r2SCAN+rVV10 predicts that a (001)-oriented Cu15Mg8Ge8MoTe32 surface (I-4) has a surface energy γ of 0.60 J/m^2.
DFT-r2SCAN gives a (110)-oriented Tl3HgBr5 surface (I4/mcm) a surface energy γ of 0.13 J/m^2.
DFT-HSE06 predicts that BaAu2SnSe4 (I222) has a calculated bandgap energy of 1.61 eV.
derived from a search for surface states (r2SCAN) predicts that BaCdSiSe4 (Ama2) has a bulk bandgap retention at the surface with a semilocal functional of 95 %.
DFT-r2SCAN predicts that a phosphorus interstitial (P_i) in Co6Al19 (C2/m) has a binding energy E_b of one inserted P atom of -0.25 eV, a change in cell volume induced by one extra phosphorus atom of 3.2 Å^3 and a Δμ_tot of the cell upon incorporation of a single P atom of 0.00 μB.
DFT-r2SCAN gives a (0001)-oriented Ag3AsSe3 surface (R3c) a surface energy γ of 0.25 J/m^2.
DFT-r2SCAN gives interstitial F in hexagonal Pd2Ge (P-62m) a binding energy E_b of one inserted F atom of 0.88 eV, a change in cell volume induced by one extra fluorine atom of 15.9 Å^3 and a Δμ_tot of the cell upon incorporation of a single F atom of 0.00 μB.
HSE06+D3 gives ordered Cd0.5Zn0.5Te (I-42d) a V/N of 30.3 Å^3/atom.
optB86b-vdW gives Ca2Cu (Pnma) a V/N of 29.3 Å^3/atom.
DFT-HSE06 predicts that La3SbO3 (C2/m) has a calculated smallest direct gap of 1.41 eV, a calculated band gap in the presence of spin-orbit coupling of 1.24 eV, a crystallographic density D_x of 6.31 g cm⁻³ and a formation energy with respect to competing phases of -10 meV/atom.
DFT-r2SCAN gives stannite copper zinc germanium sulfide (I-42m) a crystallographic density D_x of 4.40 g cm⁻³, a formation energy with respect to competing phases of -1 meV/atom and an energy of cohesion of 3.67 eV/atom. Experimentally, it has a density of 4.354 g/cm³ (stannite, 300 K, X-ray).
r2SCAN+rVV10 gives the (11-20) surface of HgGaSbTe (R3m) an ionisation energy of 4.91 eV.
DFT-r2SCAN gives a (101)-oriented ZrCoGe surface (Pnma) (remark: on (101), with the saddle 0.42 eV below the gas) an activation barrier E_a for dissociative adsorption of H2O(g) calculated with the r2SCAN functional of 0.00 eV.
r2SCAN+D4 predicts that 2H-tungsten disulfide (P6_3/mmc) has a crystallographic density D_x of 7.53 g cm⁻³ and a formation energy with respect to competing phases of -921 meV/atom. In the lab, WS2 (P63/mmc) shows a density of 7.5 g/cm³ (C7).
DFT-PBEsol predicts that HfZr2N3 (P-3m1) has a V/N of 11.7 Å^3/atom.
r2SCAN+rVV10 gives a neutral vacant oxygen site (Va_O) in Sb2OSe2 (C2/m) a vacancy formation energy of the most electronegative element of 3.39 eV and a change in total cell magnetization due to one vacancy of 0.00 μB.
r2SCAN+rVV10 predicts that Nb9O21(AsO4) (C2) has a shear modulus of elasticity of 75 GPa and an elastic modulus (E) of 195 GPa.
DFT-r2SCAN gives the (321) surface of Zr2Si (I4/mcm) a surface energy γ of 2.22 J/m^2.
DFT-r2SCAN predicts that a neutral vacant copper site (Va_Cu) in CuTaS3 (Pnma) has a change in total cell magnetization due to one vacancy of 0.00 μB.
DD-r2SCANH with spin-orbit coupling predicts that CuC3N3H4Cl (P-1) has a calculated bandgap energy of 5.23 eV.
DFT-r2SCAN predicts that Ti4C3Bi (R-3m) has a V/N of 13.1 Å^3/atom.
r2SCAN+rVV10 gives La4Zn2O (I4/mmm) a net magnetization of 0.00 μ_B/atom.
the study of adsorption in BEEF-vdW (on RPBE's structures) gives the (111) surface of TiNbBe4 (F-43m) a BEEF-vdW ensemble uncertainty in the H adsorption energy of 0.21 eV, a σ(E_ads) of OH from the BEEF-vdW ensemble of 0.39 eV and a standard deviation of E_ads(H) − E_ads(OH) over the BEEF-vdW ensemble of 0.25 eV.
RPBE predicts that Ag13In2 (P-1) (remark: relaxed again to a volume 8% larger than its try's) has a RPBE adsorption energy of N of 2.38 eV.
DFT-r2SCAN gives a (001)-oriented ordered Hg0.4Cd0.6Se0.2S0.8 surface (I-4m2) a surface energy γ of 0.16 J/m^2.
DFT-r2SCAN predicts that a (01-12)-oriented BiZnO3 surface (R3) has a surface energy γ of 0.52 J/m^2.
DFT-r2SCAN predicts that Zn12Ti23SnO60 (Cm) has a net magnetization of 0.00 μ_B/atom.
r2SCAN+rVV10 gives a (110)-oriented Hg8Cd3FeTe12 surface (P1) a surface energy γ of 0.34 J/m^2.
DFT-r2SCAN gives a gallium interstitial (Ga_i) in ordered Ba0.5Sr0.5O (R-3m) a change in cell volume induced by one extra gallium atom of 24.9 Å^3 and a Δμ_tot of the cell upon incorporation of a single Ga atom of 0.00 μB.
DFT-r2SCAN predicts that a (11-2)-oriented Mo2NiP surface (P2_1/m) (spin-restricted) has a work function φ of 4.70 eV.
DFT-r2SCAN predicts that a (110)-oriented YNiGe2 surface (Cmcm) (slab: large) has a meta-GGA (r2SCAN) adsorption energy for *H of -0.374 eV.
r2SCANh gives Ag8Ga7BO16 (C2/m) a calculated bandgap energy of 1.81 eV.